With r2SCAN+rVV10, we obtain for NbSeS3 in P-1 a mean atomic volume of 22 Å³/atom. With r2SCAN, we obtain for AlBe3LiS5 in P2_1 a mean atomic volume of 16 Å³/atom. With rev-vdW-DF2, we obtain for CdLaSrH in P4/nmm a mean atomic volume of 28 Å³/atom. Calculations on Mo2OsB2 in Pnnm with r2SCAN yield a mean atomic volume of 11 Å³/atom.